According to PBEsol, ordered Mg1.5Hg0.5Au (P4/mmm) has a calculated Eg of 0.00 eV.

According to r2SCAN-L, Mo4Ti3 (I4/mmm) (with the lattice vectors of V3Mo4) has a calculated Eg of 0.00 eV.